DFT results

amorphous SiO2 with 4.1 OH/nm², reaction O-H* + Ni(dmap)2 → O-Ni(dmap)* + Hdmap (Ni(dmap)2 = bis(1-dimethylamino-2-propoxo)nickel), 1.45 nm² supercell, gas pressure 10 Pa by transition-state theory on rev-vdW-DF2//r²SCAN+rVV10 (remark: not checked against measurements; one patch of a glass that a learned potential made; the slab has a lower form; with estimated vibrations) -> Arrhenius activation energy of the gaseous product's desorption step, 250 °C 1.02 eV, base-10 logarithm of the product desorption rate constant in s⁻¹ at 250 °C 10.1